Calculated properties

Calculations on Vac_N[0] in wurtzite AlN (48-atom cell) with PBEsol yield an avg. 1NN radial relaxation around the defect (+ outward, − inward) of -0.018 Å and a largest host-atom relaxation distance of 0.083 Å.